harmonic transition-state theory on optB88-vdW//rev-vdW-DF2 gives the reaction HCHO* → CH2* + O* on Si-terminated hexagonal MoSi2(10-11) (remark: the same calculation in rev-vdW-DF2 missed its lab check on barriers) a log10 k_f(200 °C) in s⁻¹ of 4.2, a log10 k_f(300 °C) in s⁻¹ of 5.7, a log10 k_f(400 °C) in s⁻¹ of 6.8, a common logarithm of the rate constant of the back reaction in s⁻¹ per site, at 300 °C and unit coverages of -3.9 and a base-10 logarithm of the reactive sticking coefficient at 300 °C of 0.0.